- amorphous In-Zn mixed oxide with a molar In-to-Zn ratio of 1:1, In atom (neighbours O at 2.07, 2.07, 2.07 and 2.13 Å; nearest metal Zn at 3.22 Å; 2.13 Å from the defect) at an O vacancy (charge +2; the missing O was bonded to 2 In and 2 Zn; nearest metals In at 2.1 Å, In at 2.2 Å, Zn at 2.4 Å, Zn at 2.7 Å and Zn at 3.3 Å): r²SCAN (remark: not checked against measurements; a learned potential made the glass; without the cell's charged background, about 0.2 eV higher per unit of positive charge; with the core hole its sign may differ) initial-state In 1s binding-energy shift (relative to its element's mean in the defect-free film) 0.39 eV, initial-state In 1s binding-energy shift (relative to the same atom without the defect) 0.63 eV
- amorphous In2O3, In atom (bonded to 6 O; 2.89 Å from the defect) at interstitial H (charge -1; as H on metal; nearest metals In at 1.8 Å, In at 2.0 Å, In at 2.9 Å, In at 3.1 Å and In at 3.1 Å): r²SCAN (remark: not checked against measurements; a learned potential made the glass; usually not the lowest form at this charge; includes a lasting rearrangement of the glass; without the cell's charged background, about 0.2 eV higher per unit of positive charge; with the core hole its sign may differ) initial-state In 1s binding-energy shift (relative to its element's mean in the defect-free film) -0.08 eV, initial-state In 1s binding-energy shift (relative to the same atom without the defect) -0.16 eV
- amorphous In-Ga mixed oxide with a molar In-to-Ga ratio of 1:2, In atom (bonded to 6 O; 3.51 Å from the defect) at an O vacancy (charge +2; the missing O was bonded to 2 In and 1 Ga; nearest metals Ga at 2.2 Å, In at 2.5 Å, Ga at 2.5 Å, In at 2.9 Å and In at 3.5 Å): r²SCAN (remark: not checked against measurements; a learned potential made the glass; without the cell's charged background, about 0.2 eV higher per unit of positive charge; with the core hole its sign may differ) initial-state In 1s binding-energy shift (relative to its element's mean in the defect-free film) -0.20 eV, initial-state In 1s binding-energy shift (relative to the same atom without the defect) 0.08 eV
- amorphous In-Zn mixed oxide with a molar In-to-Zn ratio of 5:1, In atom (bonded to 5 O; to 6 O without the defect; 3.64 Å from the defect) at an O vacancy holding two H (charge 0; as two H on metals; the missing O was bonded to 3 In; nearest metals In at 1.8 Å, In at 2.2 Å, In at 2.3 Å, In at 3.1 Å and In at 3.3 Å): r²SCAN (remark: not checked against measurements; a learned potential made the glass; includes a lasting rearrangement of the glass; with the core hole its sign may differ) initial-state In 1s binding-energy shift (relative to its element's mean in the defect-free film) -0.06 eV, initial-state In 1s binding-energy shift (relative to the same atom without the defect) 0.08 eV
- amorphous In-Ga-Zn oxide (In:Ga:Zn = 4:1:1), In atom (neighbours O at 2.17, 2.21, 2.24, 2.25 and 2.26 Å; H at 1.85 Å; nearest metal Ga at 3.20 Å; 1.85 Å from the defect) at an O vacancy with one H 3.7 Å away (charge -1; as H on metal; the missing O was bonded to 4 In; the metals nearest to the vacant site are Ga at 1.7 Å, In at 1.7 Å, In at 1.8 Å, In at 3.2 Å and Zn at 3.6 Å): r²SCAN (remark: not checked against measurements; a learned potential made the glass; it may ionize in a larger cell; metals trap two of the electrons, and in HSE06 such forms are almost never as stable as charge +1; without the cell's charged background, about 0.2 eV higher per unit of positive charge; with the core hole its sign may differ) initial-state In 1s binding-energy shift (relative to its element's mean in the defect-free film) 0.17 eV, initial-state In 1s binding-energy shift (relative to the same atom without the defect) 0.32 eV
- amorphous In-Ga-Zn oxide (In:Ga:Zn = 3:2:1), In atom (bonded to 6 O; 3.48 Å from the defect) at interstitial H (charge -1; as a hydroxyl; nearest metals Ga at 2.6 Å, Ga at 2.6 Å, In at 2.6 Å, Ga at 2.6 Å and In at 2.7 Å): r²SCAN (remark: not checked against measurements; a learned potential made the glass; it may ionize in a larger cell; metals trap two of the electrons, and in HSE06 such forms are almost never as stable as charge +1; without the cell's charged background, about 0.2 eV higher per unit of positive charge; with the core hole its sign may differ) initial-state In 1s binding-energy shift (relative to its element's mean in the defect-free film) -0.27 eV, initial-state In 1s binding-energy shift (relative to the same atom without the defect) -0.02 eV
- amorphous In-Ga mixed oxide with a molar In-to-Ga ratio of 1:1, In atom (bonded to 5 O; 3.45 Å from the defect) at an O vacancy with one H 2.1 Å away (charge -1; as H on metal; the missing O was bonded to 1 In and 2 Ga; the metals nearest to the vacant site are Ga at 1.4 Å, In at 1.7 Å, Ga at 2.5 Å, Ga at 3.4 Å and Ga at 3.4 Å): r²SCAN (remark: not checked against measurements; a learned potential made the glass; the structure isn't a minimum in HSE06; metals trap two of the electrons, and in HSE06 such forms are almost never as stable as charge +1; without the cell's charged background, about 0.2 eV higher per unit of positive charge; with the core hole its sign may differ) initial-state In 1s binding-energy shift (relative to its element's mean in the defect-free film) -0.18 eV, initial-state In 1s binding-energy shift (relative to the same atom without the defect) -0.11 eV
- amorphous In-Ga-Zn oxide (In:Ga:Zn = 2:1:3), In atom (bonded to 6 O; 3.14 Å from the defect) at an O vacancy holding one H (charge +1; as H on metal; the missing O was bonded to 2 In and 2 Zn; nearest metals Zn at 1.8 Å, In at 2.0 Å, In at 2.5 Å, Zn at 2.7 Å and In at 3.5 Å): r²SCAN (remark: not checked against measurements; a learned potential made the glass; without the cell's charged background, about 0.2 eV higher per unit of positive charge; with the core hole its sign may differ) initial-state In 1s binding-energy shift (relative to its element's mean in the defect-free film) -0.15 eV, initial-state In 1s binding-energy shift (relative to the same atom without the defect) 0.07 eV
- amorphous In-Ga mixed oxide with a molar In-to-Ga ratio of 2:1, In atom (bonded to 6 O; 3.89 Å from the defect) at an O vacancy holding one H (charge +1; as H on metal; the missing O was bonded to 4 In; nearest metals In at 2.2 Å, In at 2.2 Å, In at 2.4 Å, In at 2.6 Å and In at 3.6 Å): r²SCAN (remark: not checked against measurements; a learned potential made the glass; without the cell's charged background, about 0.2 eV higher per unit of positive charge; with the core hole its sign may differ) initial-state In 1s binding-energy shift (relative to its element's mean in the defect-free film) -0.11 eV, initial-state In 1s binding-energy shift (relative to the same atom without the defect) 0.10 eV